DFT results

[the Bethe-Salpeter equation (on r²SCAN's bands)] ordered Ga0.5Al0.5F2 (P4/mmm, no. 123): S1 exciton binding energy (BSE) = 1.140 eV, energy separation from S1 to the first bright excitonic state = 0.000 meV, total oscillator strength density of the lowest-lying bright exciton = 7.83 per nm³, first bright exciton's oscillator strength in its most strongly absorbed polarisation = 11.7 per nm³, singlet–triplet energy gap ΔEST = 1101.6 meV
[the Bethe-Salpeter equation (on r²SCAN's bands)] Hf1 K4 O6 Ti1 (Cm, no. 8), gap: HSE06: S1 exciton binding energy (BSE) = 1.854 eV, energy separation from S1 to the first bright excitonic state = 0.000 meV, splitting between the lowest singlet and the first non-dark singlet = 0.000 meV, total oscillator strength density of the lowest-lying bright exciton = 0.10 per nm³, first bright exciton's oscillator strength in its most strongly absorbed polarisation = 0.2 per nm³, singlet–triplet energy gap ΔEST = 90.6 meV
[the Bethe-Salpeter equation (on r²SCAN's bands)] F1 Li2 Na1 S1 (P4/mmm, no. 123): S1 exciton binding energy (BSE) = 0.769 eV, energy separation from S1 to the first bright excitonic state = 0.000 meV, total oscillator strength density of the lowest-lying bright exciton = 8.62 per nm³, first bright exciton's oscillator strength in its most strongly absorbed polarisation = 25.8 per nm³, singlet–triplet energy gap ΔEST = 351.0 meV
[the Bethe-Salpeter equation (on r²SCAN's bands)] Br4 Cu1 Ga1 (P-42c, no. 112): S1 exciton binding energy (BSE) = 0.472 eV, energy separation from S1 to the first bright excitonic state = 0.000 meV, total oscillator strength density of the lowest-lying bright exciton = 0.43 per nm³, first bright exciton's oscillator strength in its most strongly absorbed polarisation = 1.3 per nm³